DFT results

Calculations on a neutral missing Rh atom (v_Rh) (13-fold site) in Rh3Al intermetallic in #127 (32-atom cell, Al-rich) with r²SCAN yield a defect formation enthalpy ΔH_f of 1.34 eV.

Calculations on I replacing Se (I_Se) in gold gallium selenide AuGaSe2 in #84 (1 in 16) with HISS yield a calculated largest E_g near the Fermi energy of 2.745 eV, a calculated E_gap (HOMO-LUMO) of 0.669 eV, a net magnetic moment of the simulation cell (spin only) of 1 μ_B and a largest on-site spin moment of 0.150 μ_B.

Calculations on the (0 1 0) MgCd4SeTe4 surface in #8 (4.5 Å film) with DFT-LDA yield a calculated direct gap E_g,dir of 2.192 eV.

Calculations on the lanthanum nickel silicide La2Ni3Si2 in #12 with PBEsol+DMFT yield a largest persistent d-electron local moment in the paramagnet of 0.048 μ_B, a maximum short-time (τ = 0) d-shell moment of 1.006 μ_B and a quasiparticle mass enhancement of 1.141.

With OFR2, we obtain for Be3Cd12As2Se13 in I-4 (far pair) (remark: doubtful: the moment doesn't fit the electron count, so bands are partly filled on this k-mesh) a net magnetic moment of the simulation cell (spin only) of 1.796 μ_B and a largest on-site spin moment of 0.188 μ_B.

Calculations on the (0 0 1) lanthanum vanadate surface in #88 (8.9 Å film) with HSE yield a calculated direct gap E_g,dir of 4.571 eV.

Calculations on Cu replacing Ni (Cu_Ni) (next to 4 Mo and 8 Pt) in MoPt4Ni3 intermetallic in #12 (1 in 12) with HSE (remark: doubtful: the cells may be in different spin or electronic states, so their differences needn't come from the stated change) yield a near-Fermi-level density of states (DOS, window half-width ≈ 0.4 eV) of 0.356 states/eV per atom, a spin polarization ratio near the Fermi energy of 1.64 % and a net magnetic moment of the simulation cell (spin only) of 17.03 μ_B.

Calculations on neutral Ge on the Si site (Ge_Si) (site 3 of 4) in Si4GeSn3 in #156 (32-atom cell, from the pure elements) with SevenNet-l3i5 (machine-learned potential) yield a defect formation enthalpy ΔH_f of -0.18 eV.

Calculations on the (100) surface of YZnGa3 in I4mm (12.5 Å film) with GGA-PBEsol yield a near-Fermi-level density of states (DOS, window half-width ≈ 0.2 eV) of 0.275 states/eV per atom.

Calculations on the (010) surface of Sc3GeTe2 in C2/c (18.1 Å film) with GGA-PBEsol yield a near-Fermi-level density of states (DOS, window half-width ≈ 0.2 eV) of 0.467 states/eV per atom.

Calculations on a neutral Mg-on-La antisite in MgLaSn6 in P4/mmm (32-atom cell, from the pure elements) with vdW-DF2 (remark: doubtful: it includes the strain energy of another functional's geometry) yield a defect formation enthalpy ΔH_f of 1.95 eV.

Calculations on the (010) surface of Ag3InSn2 in Cmcm (4.3 Å film) with HSE (remark: doubtful: it includes the strain energy of another functional's geometry) yield a surface energy of 0.64 J m⁻².

With r²SCAN, we obtain for the (1 0 0) face of lanthanum iridium rhodium arsenide LaIrRhAs2 in #129 (6.5 Å film) a surface energy of 1.13 J m⁻².

Calculations on AgAl intermetallic in #221 with HSE yield a calculated band gap of 0.00 eV.

With DD-r2SCANH, we obtain for Bi substituting for S (6-fold site) in RaMg2S3 in Immm (1 in 27) a calculated E_gap (HOMO-LUMO) of 1.723 eV, a net magnetic moment of the simulation cell (spin only) of 1 μ_B and a largest on-site spin moment of 0.367 μ_B.

With r²SCAN, we obtain for the hafnium cobalt antimonide Hf5Co2Sb in #69 a lattice parameter along the a axis of 9.900 Å, a unit cell dimension b of 9.900 Å and a c of 12.66 Å.

Calculations on Mn replacing W (Mn_W) in WMo2Al intermetallic in #131 (1 in 8) with HSE yield a near-Fermi-level density of states (DOS, window half-width ≈ 0.4 eV) of 0.380 states/eV per atom.

With HSE, we obtain for the (001) surface of PbTe2 in Pa-3 (11.4 Å film) an E_vac − E_CBM of 3.65 eV.

Calculations on Sc6Zn2CS in #12 with HSE yield an enthalpy of formation of -0.74 eV atom⁻¹.

Calculations on Pt4Ni5 intermetallic in #139 with GGA-PBEsol (remark: without LO-TO splitting) yield a highest Γ-point phonon frequency of 257 1/cm.

With LAK, we obtain for Pt8In intermetallic in #139 a near-Fermi-level density of states (DOS, window half-width ≈ 0.4 eV) of 0.900 states/eV per atom.

With HSE, we obtain for the (1 0 0) Y3CBi surface in #127 (10.3 Å film) a near-Fermi-level density of states (DOS, window half-width ≈ 0.2 eV) of 0.548 states/eV per atom.

With PET-OMat-S (machine-learned potential), we obtain for the platinum boride Pt2B in #58 a Voigt–Reuss–Hill shear modulus of 51.77 GPa, a polycrystalline Young's modulus (Hill) of 144.3 GPa, a Hill-averaged Poisson ratio of 0.394, a speed of sound (longitudinal, polycrystalline) of 4.205 km/s, a shear sound speed (polycrystalline) of 1.762 km/s and a Debye temperature from elastic constants of 250.4 K.

With r²SCAN, we obtain for MnCoPt2Ni2 intermetallic in #10 an enthalpy of formation of -0.21 eV atom⁻¹.

Calculations on a neutral missing Pd atom (v_Pd) (next to 4 Fe and 8 Pd) in Fe2Pd7 intermetallic in #69 (27-atom cell) with PBEsol+DMFT yield a largest persistent d-electron local moment in the paramagnet of 2.991 μ_B and a maximum short-time (τ = 0) d-shell moment of 3.100 μ_B.

Calculations on Ti6CuNi intermetallic in #123 with SG4 (remark: doubtful: it includes the strain energy of another functional's geometry) yield an energy of mixing ΔE_mix (reference states: Ti3Cu and Ti3Ni, both in space group P4/mmm) of 10.44 meV atom⁻¹.

Calculations on Li replacing Al (Li_Al) in 3R-silver aluminum oxide (1 in 16) with r2SCAN+rVV10 yield a ΔE_sub of 6.04 eV.

With rSCAN, we obtain for Ga replacing Al (Ga_Al) (site 2 of 2) in barium aluminum oxide BaAl4O7 in #31 (6.25% Ga) a calculated largest E_g near the Fermi energy of 4.867 eV and a calculated E_gap (HOMO-LUMO) of 4.867 eV.

With r²SCAN, we obtain for the neutral Mo self-interstitial (Mo_i) in molybdenum triiodide in #59 (32-atom cell) a net magnetic moment of the simulation cell (spin only) of 0.000 μ_B and a largest on-site spin moment of 2.291 μ_B.

With r²SCAN, we obtain for a neutral missing Cd atom (v_Cd) (next to 2 F and 4 O) in Cd5B3O9F in #8 (36-atom cell) a calculated largest E_g near the Fermi energy of 2.422 eV and a calculated E_gap (HOMO-LUMO) of 0.000 eV.

With DFT-LDA, we obtain for the (010) surface of Cs2PdTe2 in Immm (16.4 Å film) a calculated direct gap E_g,dir of 0.759 eV.

With r²SCAN, we obtain for the rubidium barium cadmium selenide Rb2BaCd2Se4 in #12 a calculated band gap of 1.70 eV.